formula; space group; method; result
Rb2Ag2ThSe4; C2/m; r²SCAN+rVV10; "electron effective mass along b 0.51 m0; electron effective mass in a direction tilted 13 degrees from the c axis 0.62 m0; electron effective mass m* along a direction tilted 13° from the reciprocal axis a* 2.0 m0"
trigonal Sr3Al2MoO9; P-3m1, No. 164; DFT (r2SCAN); "effective mass of conduction electrons within the a–b plane 1.2 m0; m_e*[001] 2.9 m0"
orthorhombic Ba4FeTaO8; Cmmm, No. 65; r²SCAN+U; "m_e*[001] 1.0 m0; electron m* (∥ a) 9.7 m0"
trigonal Ca2I3Br; P-3m1, No. 164; r²SCAN+rVV10; "effective mass of conduction electrons within the a–b plane 0.69 m0; m_e*[001] 3.4 m0"